Computed values

formula & system & theory & remark & pKa at 25 °C \\
\hline
the aqueous equilibrium [Ta(O2)2(OH)2(H2O)]⁻ ⇌ [Ta(O2)2(OH)3]²⁻ + H⁺ & ligand, in any protonation state: peroxide & ωB97M-V/C-PCM//B3LYP-D4 with no outer waters and a literature proton hydration energy & the same calculation in ωB97M-V/SMD missed its lab check & 9.7 \\
loss of H⁺ from the C2H4N3⁺ cation to give neutral C2H3N3 in water & ligand, in any protonation state: 1,2,3-triazole & PBE0-D3(BJ)/SMD//B3LYP-D4 with no outer waters and a literature proton hydration energy & the same calculation in ωB97M-V/SMD missed its lab check; the method's mean absolute error on like measurements is 3.8 log units & 0.1 \\
reaction [VOF2(HF)(H2O)2]⁺(aq) ⇌ [VOF3(H2O)2](aq) + H⁺(aq) & - & DLPNO-CCSD(T)/CBS//B3LYP-D4 plus ωB97M-V/SMD solvation with no outer waters and a literature proton hydration energy & the same calculation in ωB97M-V/SMD missed its lab check; the method's mean absolute error on like measurements is 4.4 log units & -18.2 \\
the aqueous equilibrium [Ir(NH3)(H2O)5]³⁺ ⇌ [Ir(NH3)(OH)(H2O)4]²⁺ + H⁺ & - & PBE0-D3(BJ)/SMD//B3LYP-D4 with no outer waters and a literature proton hydration energy & the same calculation in ωB97M-V/SMD missed its lab check; the method's mean absolute error on like measurements is 4.1 log units & -0.9 \\
aqueous equilibrium [Cu(C6H5O7)(H2O)3]⁻ ⇌ [Cu(C6H5O7)(OH)(H2O)]²⁻ + H2O + H⁺ & ligand, in any protonation state: citrate & r2SCAN-D4/SMD//B3LYP-D4 with 12 explicit outer waters & the same calculation in ωB97M-V/SMD missed its lab check; the method's mean absolute error on like measurements is 2.6 log units & 8.4 \\
aqueous-phase deprotonation reaction [Pt(NH3)(H2O)3]²⁺ → [Pt(NH3)(OH)(H2O)2]⁺ + H⁺ & - & PBE0-D3(BJ)/SMD//B3LYP-D4 with no outer waters and a literature proton hydration energy & the same calculation in ωB97M-V/SMD missed its lab check; the method's mean absolute error on like measurements is 4.1 log units & 0.2 \\
dissociation of [Sb(OH)2(H2O)2]⁺ into [Sb(OH)3], H2O and H⁺ in water & - & ωB97M-V/SMD//B3LYP-D4 with 12 explicit outer waters plus a DLPNO-CCSD(T) correction found without them & the same calculation in ωB97M-V/SMD missed its lab check; the method's mean absolute error on like measurements is 1.9 log units & 0.5 \\
the aqueous equilibrium [Ti(C4H4O6)(OH)2(H2O)2] ⇌ [Ti(C4H3O6)(OH)2(H2O)]⁻ + H2O + H⁺ & ligand, in any protonation state: L-tartrate & ωB97M-V/C-PCM//B3LYP-D4 with no outer waters and a literature proton hydration energy & the same calculation in ωB97M-V/SMD missed its lab check & -1.3 \\